Calculated properties

Crystal  Symmetry  Case  Method  Computed gap between the highest occupied and lowest unoccupied levels [eV]
ordered Mg0.25Zn0.75Se0.75Te0.25  P3m1  Sb at the Te position, 1 out of 4  HSE  0.000